formula  symmetry  case  functional  remark  result
hydroxylated α-cristobalite SiO2(101) (single silanols, 4.9 OH/nm²)  -  Zr atom (in Cl2Zr; bonded to 2 Cl, and to 2 O of the surface) of the adsorbed product of the step O-H* + O-ZrCl3* → (O)2ZrCl2* + HCl (earlier: ZrCl4 binds at O-H and loses Cl as HCl), at a coverage of 0.61/nm²  r2SCAN on r2SCAN+rVV10 geometries  the product may have lower forms  net Bader charge of the zirconium atom in the ground state 2.51 e; Bader charge of Zr with the core hole (hole charge included) 2.51 e; screening electrons gained by the adsorbate with the core hole (Bader count, which overstates charge transfer) 0.49
amorphous gallium zinc oxide with an atomic Ga:Zn ratio of 1:2  -  O atom (bonded to 1 Ga and 2 Zn; 2.83 Å from the defect) at an O vacancy with one H 2.1 Å away (charge +1; as H on metal; the missing O was bonded to 3 Ga; the metals nearest to the vacant site are Ga at 1.9 Å, Ga at 2.2 Å, Ga at 2.4 Å, Zn at 2.6 Å and Zn at 2.7 Å)  r²SCAN  such values missed their lab check; a learned potential made the glass  ¹⁷O NMR quadrupolar coupling parameter C_Q 4.19 MHz; η_Q 0.23
gaseous TiClI  -  name: chloroiodotitanium  binary-encounter-Bethe (BEB) theory on G0W0 levels//ωB97X-D3(BJ)  not checked against measurements  total electron-impact ionization cross section at 70 eV 12.9 Å²; total electron-impact ionization cross section at 100 eV 12.1 Å²; total electron-impact ionization cross section at 200 eV 9.14 Å²; total electron-impact ionization cross section at 500 eV 5.20 Å²; total electron-impact ionization cross section at 1000 eV 3.12 Å²
amorphous oxide with a metal composition of In:Ga:Zn = 4:1:1  -  O atom (neighbours Ga at 1.90 Å (which has 5 O), Zn at 2.05 Å (4 O), Zn at 2.06 Å (4 O), In at 2.16 Å (7 O)), quenched structure 6, no defects, broadening of 1 eV, energy axis shifted so the ZnO peak matches experiment  r2SCAN with half a core hole  not checked against measurements; a learned potential made the glass  absolute height of the 1st of 5 peaks in the oxygen K-edge absorption spectrum 1.00 Mb; maximum cross-section σ_max of O K-edge absorption peak 2 of 5 0.95 Mb; absolute height of the 3rd of 5 oxygen K-edge absorption peaks 0.91 Mb; σ_abs at the 4th of 5 O K-edge maxima 0.76 Mb; σ_abs at the 5th of 5 O K-edge maxima 0.51 Mb
polar orthorhombic (Pca21) Hf0.5Zr0.5O2 with Mg on 6.25% of the cation sites and compensating vacancies on 3.12% of the O sites  -  (001) film at -2% biaxial strain, one quasi-random Hf15Zr15Mg2O62 cell, lowest unconstrained path found for polarization reversal in 32 formula units  LDA  not checked against measurements  barrier height for polarization switching 21.0 meV per formula unit
the aqueous cleavage of the Si-N bond of Si(NH2)F2-N(SiH3)2 (a cluster model of silicon nitride) by H2F3⁻  -  3 further explicit waters, etchant at 1 mol/L, associative path  ωB97M-V/C-PCM//B3LYP-D4  this method missed its lab check; ωB97M-V's Si-N barriers are far below those from measured etch rates  largest free energy barrier at 25 °C measured from the reactants or any preceding minimum 41.6 kJ mol⁻¹; log10(k_Eyring/s⁻¹) per bond at 25 °C with 1 mol/L etchant 5.5
bare Pt(111)  -  ordered monolayer of the carboxylic acid C8H8O2 (R-COOH → RCOO* + ½ H2, R = benzyl), 5 molecules per nm², 2 per cell  rev-vdW-DF2  this kind of calculation missed its lab check  d_SAM (top uncoated-surface atom to top adsorbate atom, excl. H) 7.6 angstrom
slab model of the tetragonal HfO2 (101) surface (P42/nmc, free-standing, 5 cation layers)  -  Miller indices refer to a 3.6 × 3.6 × 5.2 Å cell, 4 O per 45 Å² cell on each surface replaced by 2 F each  r2SCAN+rVV10  not checked against measurements; it may have no barrier to the lower form; only metastable  excess energy over the most stable geometry identified for the same slab 53 meV per cation; magnitude of the vacuum-level offset between the two faces 0.02 eV
zinc-blende InP  F-43m  Be on In's site next to O on P's site, charge 0, C3v symmetry, local vibrational mode: the highest of 8, 2-fold degenerate  r²SCAN  -  harmonic wavenumber 557 1/cm; harmonic vibrational frequency (64-site supercell, single k-point) 554 1/cm
bare (001) surface of C54-TiSi2  -  Ti atom (bonded to 4 N, and to 2 Si of the surface) of intact adsorbed Ti(NMe2)4, at a coverage of 0.64/nm²  r2SCAN ΔSCF on r2SCAN+rVV10 geometries  its lab check passed, but had no case like this; the thin slab distorts; the surface is metastable, as it has a lower form; partly dissociated, with a bond stretched by over 18%; less sure for a transition metal in a compound  Ti 2p3/2 chemical shift referenced to the substrate's own Ti 2p3/2 line 1.70 eV; Ti 2p3/2 BE shift from the substrate line (initial-state part only) 1.84 eV; Ti 2p3/2 core-level shift from the substrate line (final-state part only) -0.14 eV
alpha-Al2O3  R-3c  Zn on Al's site next to interstitial Cu, charge +1, spin 1/2, about C1 symmetry, nucleus: Zn with 6 O at 1.93 to 2.13 Å and 1 Cu at 2.18 Å, part of the defect, 2.18 Å from the atom with the most spin  PBEsol on HSE06 geometries  the isotropic part lacks core polarization  ⁶⁷Zn Fermi contact parameter a -6.15 MHz; Zn-67 anisotropic HFCC A_dip (A∥ = A_iso + 2A_dip) 0.28 MHz
single Nb atom adsorbed on clean GaN(10-10)  -  -  PBEsol  the same calculation in r2SCAN+rVV10 missed its lab check on barriers; the adatom is metastable, as it's lower once it enters or rearranges the surface; assumes that the spin changes freely along the path  lowest-barrier direction's hop activation energy 1.603 eV; activation energy for adatom hopping in the second easiest direction 3.907 eV
the reaction COOH* → CO2* + H* on Ir(100)  -  -  RPBE//rev-vdW-DF2  -  E_TS − E_IS, with the adsorbed reactant as initial state 1.16 eV
splitting of surface-bound HCO into surface-bound CH and O on the Al/Co-terminated (110) face of CoAl already carrying 3.3 Al(CH3) adsorbates per square nanometer  -  simulation cell of 0.91 nm² in the surface plane  rev-vdW-DF2  this method missed its lab check on clean surfaces' barriers; the program warned about an electronic state  E_TS − E_IS, with the adsorbed reactant as initial state 0.52 eV; reverse activation barrier from the separately adsorbed products 1.26 eV; difference in gas-referenced transition-state energy between the covered and clean surfaces (covered − clean) 0.03 eV
HfZrO4  Pc, #7  Y-vacancy pair (Y_Zr–V_O), polar orthorhombic phase, Hf and Zr in alternate (001) planes, charge 0, spin 1/2, on the O site with 1 Hf and 2 Zr at a mean 2.11 Å, about C1 symmetry, nucleus: O with 2 Zr at 2.06 to 2.28 Å and 2 Hf at 2.13 to 2.25 Å, 5.48 Å from the atom with the most spin  HSE06  -  atomic p spin population ρ_p (PAW sphere) 0.007 electrons
(2×1) reconstruction of clean Si(001)  -  band of the wag of GeH2 bonded to Ge (mixed with the rock of GeH2 bonded to Ge; the lower in wavenumber of 2 such; one mode per cell) at the reacting site after the step Ge2H6(g) → Ge2H5* + H* (at the two atoms of one dimer (bare Ge and bare Ge)), lateral cell size 2.4 nm²  PBEsol  not checked against measurements; the product may have lower forms; rough, from few k-points  total in-plane IR intensity per cell (both components added) 190 km/mol
amorphous In-Ga-Zn oxide (In:Ga:Zn = 3:2:1)  -  In atom (neighbours O at 2.12, 2.13, 2.15, 2.19, 2.36 and 2.53 Å; nearest metal In at 3.02 Å; 4.49 Å from the defect) at an O vacancy with one H 3.1 Å away (charge 0; as H on metal; the missing O was bonded to 2 In and 2 Ga; the metals nearest to the vacant site are Zn at 2.2 Å, In at 2.2 Å, In at 2.3 Å, In at 2.5 Å and Ga at 3.6 Å)  LAK on r2SCAN geometries  not checked against measurements; a learned potential made the glass; it may ionize in a larger cell; the isotropic part lacks core polarization; this form is never the stable one in HSE06  isotropic part of the ¹¹⁵In hyperfine tensor 146 MHz; principal value of A(¹¹⁵In) with the smallest magnitude 145 MHz; intermediate-magnitude principal value of the ¹¹⁵In hyperfine tensor 145 MHz; largest-magnitude principal value of the ¹¹⁵In hyperfine tensor 149 MHz
Rh  Fm-3m, #225  Cu randomly substituted for Rh, defect-to-lattice-site ratio 2.9:100  PBEsol  -  r.m.s. atomic displacement √⟨u²⟩ relative to the lattice sites 0.01 angstrom; largest principal strain against the perfect crystal at equal volume, in any cell, uncertain by up to 2 points 0.1 %
gaseous Co2(CO)8  -  name: dicobalt octacarbonyl  binary-encounter-Bethe (BEB) theory on G0W0 levels//ωB97X-D3(BJ)  not checked against measurements  total electron-impact ionization cross section at 50 eV 26.6 Å²; total electron-impact ionization cross section at 70 eV 30.2 Å²; total electron-impact ionization cross section at 100 eV 31.4 Å²; total electron-impact ionization cross section at 200 eV 28.0 Å²; total electron-impact ionization cross section at 500 eV 18.3 Å²; total electron-impact ionization cross section at 1000 eV 11.6 Å²
V2N  P-31m, #162  Ti diffusing by the vacancy mechanism, on the V sublattice, in a pair with one V vacancy  optB86b-vdW on r2SCAN geometries  not checked against measurements  E_b(solute–vacancy), with E_b > 0 for attraction 0.01 eV
m-ZrO2  -  Be-for-Zr substitution (Be_Zr), charge -1, spin 1/2, about C1 symmetry, nucleus: O with 3 Zr at 2.06 to 2.12 Å, 2.86 Å from the atom with the most spin  HSE06  this charge is never the stable one  ¹⁷O A-tensor eigenvalue of smallest magnitude -1.50 MHz; oxygen-17 hyperfine interaction tensor eigenvalue with the middle absolute value -1.71 MHz; largest-magnitude principal value of the ¹⁷O hyperfine tensor -8.34 MHz; core contribution to the ¹⁷O Fermi contact term 1.55 MHz
amorphous Si2N2O terminated with 1.7 NH2, 3.4 OH and 3.4 NH groups per nm²  -  etch step (*NH)2(*O)SiF + HF(g) + H2O(g) → (*NH)2SiF2 + *OH + H2O(g) (HF breaking the Si-O back bond, with H2O as the proton's relay), Si site with initial bond lengths Si–F 1.59 Å, Si–O 1.64 Å, Si–N 1.69 and 1.71 Å, 1.64 Å bond cleaved, 1.18 nm² cell  HSE06-D3(BJ)//r2SCAN+rVV10  r2SCAN+rVV10 missed its lab check on barriers; a lower path may exist; a proton is already shared or passed in the adsorbed state; its edge-sharing tetrahedra may be unusually reactive; one patch of a glass that a learned potential made; one site of one small amorphous model; the surface is metastable, as it has a lower form  forward barrier from the adsorbed state 2.40 eV
clean rutile TiO2 (110) surface  -  ordered monolayer of the carboxylic acid C12H24O3 (R-COOH → RCOO* + H*, R = 11-hydroxyundecyl, H* on a surface anion), molecular coverage 2.61 nm⁻², 1 per periodic cell  r2SCAN+rVV10 on rev-vdW-DF2 geometries  this kind of calculation missed its lab check; sensitive to the slab's thickness; such changes were mostly too negative  ΔΦ (vacuum level shift, no band bending) -1.26 eV
ordinary In–O bond near the interface between the Al2O3 film and the cation-terminated In0.5Ga0.5As(001) surface  -  0.5 Å into the amorphous Al2O3 from interface 1, the upper cation-terminated (001) face of In0.5Ga0.5As against Al2O3, total charge 0, reaction: among the atoms of In-O + HF, a step that breaks In-O and F-H and forms O-H  r2SCAN+rVV10  one path at one site in one model; a more direct path may be much lower; not checked against measurements  ΔE_TS vs. neutral site + HF(g) 0.33 eV
amorphous Hf2Si2O5N2  -  reaction Hf-O + HCl → Hf-Cl + H-O of one molecule with one Hf-O bond, at one 2.22 Å bond picked as typical, with the attacked Hf bonded to 4 O and 2 N, and the leaving O to 1 Si and 2 Hf at angles of 93° and 135° to the bond  r2SCAN+rVV10  this method missed its lab check on reaction energies; a learned potential made the glass; other bonds change too; the search is unsure in glasses with a metal; the molecule splits at another bond first  energy of reaction from the separated gas molecule and glass, negative when energetically favored -0.26 eV
4H-SiC  P63mc  B on Si's site next to Mg on Si's site, 4H polytype, charge -1, spin 1, on the quasi-cubic site of Si and the quasi-cubic site of Si, about C1 symmetry, nucleus: C with 3 Si at 1.85 to 1.86 Å and 1 Mg at 2.16 Å, 3.53 Å from the atom with the most spin  HSE06  the ground state is unsure  ¹³C Fermi contact term a 22.5 MHz; anisotropic ¹³C HFC A_aniso (A∥ = A_iso + 2A_aniso) 24.5 MHz; local spin population from Voronoi analysis 0.524 electrons; integrated s spin density inside the atomic PAW sphere 0.016 electrons; atomic p spin population ρ_p (PAW sphere) 0.282 electrons
Co  P63/mmc, #194  under uniaxial strain perpendicular to (0001), in-plane lattice parameters fixed  RPBE  past the first instability in PBEsol  true stress at 12% elongation 27.0 GPa; true stress at 15% elongation 29.8 GPa; true stress at 18% elongation 31.5 GPa; true stress at 21% elongation 32.4 GPa; true stress at 24% elongation 32.6 GPa; true stress at 27% elongation 32.4 GPa
wurtzite Zn0.67Mg0.33O with Ga on 4.17% of the cation sites and compensating vacancies on 2.08% of the cation sites  -  stress-free, one quasi-random Zn29Mg16Ga2O48 cell, uniform polarization reversal through the layered hexagonal structure  r²SCAN  -  switched charge density along c divided by two (P_s) 81.2 μC/cm2
vacancy-compensated Ba-doped Pca2₁ Hf0.5Zr0.5O2, Ba on 3.12% of cation sites and vacancies on 1.56% of O sites  -  ε = -1% (biaxial), (111) film, Zr16Hf15BaO63 SQS supercell, uniform P reversal, spacer and polar layers trading places  r2SCAN+rVV10  -  anion switching displacement relative to the cations (mean) 0.549 angstrom; path-averaged effective charge of an anion -1.96 e
surface reaction RuF5* → RuF4* + F* on CsCl-type RuSi (110), Ru/Si-terminated, carrying 10.3 F per nm² beforehand  -  simulation cell of 0.97 nm² in the surface plane  harmonic transition-state theory on RPBE//rev-vdW-DF2  the layer has a lower arrangement that the search missed; the surface itself rearranges; counts from the reactant's rearranged layer; the top may be too high, as its layer is in a higher form than the reactant's; the search may have missed a lower arrangement of the layer; may include a further rebuilding of the surface; the layer is metastable; any barrier to entering the layer is left out; no saddle was found on the path; may be too fast, as any rise to the separated fragments isn't counted  log10 of the probability of reaction per impinging gas molecule at 300 °C, provided the layer does not block it 0.0
H2O* → OH* + H* on Ru(0001) precovered with 6.9 CH3/nm²  -  simulation cell of 1.02 nm² in the surface plane  rev-vdW-DF2  this method missed its lab check on clean surfaces' barriers  E_TS − E_IS, with the adsorbed reactant as initial state 0.56 eV; reverse activation barrier from the separately adsorbed products 0.76 eV; difference in gas-referenced transition-state energy between the covered and clean surfaces (covered − clean) 0.00 eV
perovskite SrTiO3 with 2 Ba for Sr and 2 Hf for Ti in 8 formula units  -  one quasi-random cell, stress-free, space group Cc, pseudocubic axes a ≤ b ≤ c  PBEsol on r2SCAN+rVV10 geometries  not checked against measurements  mean Z*_aa(O) -3.02 e; average O Born charge Z* parallel to b -3.02 e; mean Born effective charge Z*_cc of O -2.85 e